Computed values

formula; space group; case; lab value; method; result
Pt-Sn compound PtSn₄; Ccce; under biaxial strain of +1.5% in the (001) plane; -; AM05; "electronic DOS in a window of about ±0.2 eV centered on the Fermi energy 0.344 states/eV per atom; strain-induced change in total energy 3.795 meV/atom; mean in-plane stress σ_∥ (positive = tensile) 1.826 GPa"
monoclinic InGaO3; C2/m; -; band gap = 3.3 eV (β-Ga2O3 type, approximate); HSE06@PBE; theoretical smallest direct gap 3.094 eV